Computed values

Calculations on a substitutional tin dopant paired with a substitutional oxygen dopant in diamond (C) (charge -1, spin 1/2, about C1 symmetry, nucleus: C with 4 C at 1.52 to 1.55 Å, 2.3 Å from the atom with the most spin) with PBEsol on HSE06 geometries yield an isotropic ¹³C hyperfine coupling a of 19.0 MHz, an axial ¹³C hyperfine coupling b (A∥ = a + 2b) of 2.12 MHz and a net spin on the atom (in its Voronoi cell) of 0.019 electrons. Calculations on a tantalum substitutional on hafnium paired with a carbon substitutional on oxygen in baddeleyite-type HfO₂ (charge -2, spin 1/2, on the O site with 4 Hf at a mean 2.20 Å, about C1 symmetry, nucleus: C with 1 Ta at 2.03 Å and 3 Hf at 2.14 to 2.19 Å, part of the defect, 2.03 Å from the atom with the most spin) with PBEsol on HSE06 geometries yield an isotropic ¹³C hyperfine coupling a of -8.42 MHz, an axial ¹³C hyperfine coupling b (A∥ = a + 2b) of 2.52 MHz and a net spin on the atom (in its Voronoi cell) of 0.022 electrons. Calculations on O on C's site next to Si on C's site in 4H-SiC (space group P63mc) (4H polytype, charge +1, spin 1/2, on the hexagonal site of C and the quasi-cubic site of C, about Cs symmetry, nucleus: C with 4 Si at 1.88 to 1.89 Å, 4.64 Å from the atom with the most spin) with DD-PBE0 on HSE06 geometries (remark: this charge is never the stable one) yield an isotropic ¹³C hyperfine coupling a of 16.2 MHz, an axial ¹³C hyperfine coupling b (A∥ = a + 2b) of 1.42 MHz and a net spin on the atom (in its Voronoi cell) of 0.016 electrons. Calculations on a scandium substitutional on hafnium paired with a carbon substitutional on oxygen in ordered Hf₀.₅Zr₀.₅O₂ (space group No. 7) (polar orthorhombic phase, Hf and Zr in alternate (001) planes, charge 0, spin 1/2, on the O site with 2 Hf and 1 Zr at a mean 2.11 Å, about C1 symmetry, nucleus: C with 1 O at 1.39 Å, 1 Hf at 2.23 Å, 1 Sc at 2.26 Å and 2 Zr at 2.36 to 2.60 Å, part of the defect and with the most spin) with HSE06 (remark: this charge is never the stable one) yield an isotropic ¹³C hyperfine coupling a of 39.1 MHz, an axial ¹³C hyperfine coupling b (A∥ = a + 2b) of 58.3 MHz, a net spin on the atom (in its Voronoi cell) of 0.602 electrons, a net s spin on the atom (in its PAW sphere) of 0.016 electrons and a net p spin on the atom (in its PAW sphere) of 0.314 electrons.